Computed values

According to r2SCAN, the [1-10] symmetric tilt Σ33(554) GB in body-centred cubic W (remark: not checked against measurements) has an ideal work of separation referenced to relaxed pristine surfaces of 5.06 J/m2 and a W_sep (perfect crystal, cleaved on the boundary planes) of 7.83 J/m2.